Computed values

Sr3Pd8Pt [R-3m] / DFT-r2SCAN / permittivity at 633 nm (ε1): -4.8 / permittivity at 633 nm (ε2): 19